Simulation summary

Compound & Symmetry & Case & Theory & Calculated band gap [eV] \\
\hline
W$_5$Ta$_2$ & R$\bar{3}$m, No. 166 & - & HISS & 0.00 \\
Zn$_5$Mg$_2$STe$_6$ & Cm, No. 8 & - & PBE0-1/3 & 3.26 \\
ordered GeSe$_{0.75}$Te$_{0.25}$ & Pm, No. 6 & under uniaxial strain of -1.6% in the [010] direction & rSCAN & 0.76 \\
Hg$_2$CdMg$_2$Te$_5$ & C222, No. 21 & - & PBEsol & 0.59 \\